Computed values

PBEsol gives TaNb₂Hg₆In₃ (space group Cmmm, No. 65) an average volume per atom of 21.5 Å^3/atom.

r2SCAN predicts that LaYAg₂Te₄ (space group P2₁, No. 4) has an effective mass of electrons of 0.68 m0.